compound, space group, case, functional, result
Pt9CdIn2, "P-3m1, no. 164", -, GGA-PBEsol, B_0 228 GPa
TiIr, Pmma, -, GGA-PBEsol, DOS within ~0.2 eV of E_F 0.846 states/eV per atom; Fermi velocity averaged over the Fermi surface 4.141 10⁵ m/s
InBiO2, "P6_3/mmc, no. 194", -2.4% biaxial strain in the (11-20) plane, HSE, DOS within ~0.2 eV of E_F 0.130 states/eV per atom; mean in-plane stress (negative in compression) -6.304 GPa
Au2Cu2Sn, "I4mm, no. 107", -, HISS, calculated band gap E_g 0.00 eV
Cs2SeCl4Br2, I4/mmm, -, HISS, electron band mass 0.59 m_0
Y2HfZrN2O4, "C2, no. 5", -, GGA-PBEsol, shear sound speed (polycrystalline) 3.580 km s⁻¹; θ_D from the mean sound velocity 505.9 K
MoP2, "C2/m, no. 12", -, SCAN+rVV10, DOS within ~0.2 eV of E_F 0.205 states/eV per atom
L12 TiAl3, -, -, SCAN, DOS within ~0.2 eV of E_F 0.561 states/eV per atom; Fermi velocity averaged over the Fermi surface 5.258 10⁵ m/s